1. CaGd$_2$O$_4$ in Pnma, orthorhombic: HSE06, on the structure from r²SCAN, of the electrons alone, at long wavelengths Δn 0.045, refractive index n 1.986
2. Zn$_2$Si$_2$AsP$_3$ in C2, monoclinic, temperature: 600, bands: hse06, carriers: holes, doping: 19: strained cells' levels (r²SCAN, without spin-orbit coupling) hole deformation potential Ξ$_h$ 1.3 eV
3. CuAl3P2Se2 in P-4m2: full matrix elements in PBEsol, on HSE06's bands μ$_h$ from full matrix elements 52 cm² V⁻¹ s⁻¹
4. Sr2Al3Ge in P-6m2: r2SCAN ΔH$_f$ -0.4 eV/atom